1. Ta_Mo in free-standing monolayer 2H-MoTe2: HSE06 (remark: such values missed their lab check) (0/1-) thermodynamic transition level above the valence band edge 0.50 eV, (0/1-) thermodynamic transition level below the conduction band edge 1.07 eV, position of the 0/-1 defect transition level relative to E_vac -4.72 eV
2. tetragonal TiPbO3, C in an interstitial position: HSE06 (remark: a lower state may be missing; the host's gap is unsure; this method missed its lab check) (4+/0) thermodynamic transition level above the valence band edge 2.23 eV, (4+/0) thermodynamic transition level below the conduction band edge 0.91 eV, (0/1-) thermodynamic transition level above the valence band edge 2.26 eV, (0/1-) thermodynamic transition level below the conduction band edge 0.88 eV, (1-/2-) thermodynamic transition level above the valence band edge 2.51 eV, (1-/2-) thermodynamic transition level below the conduction band edge 0.63 eV